Calculated properties

compound, symmetry, case, method, result
Li4In3CoO8, "C2/m, no. 12", -, PBE+U, unit cell dimension a 10.78 Å; b lattice parameter 6.389 Å; c 5.169 Å; lattice parameter β (conventional cell) 104.7 degrees
ordered Sn0.2Si0.8C, "P3m1, no. 156", "ε_[0001] = -2%, uniaxial", GLLB-SC, calculated VBM–CBM gap 2.1 eV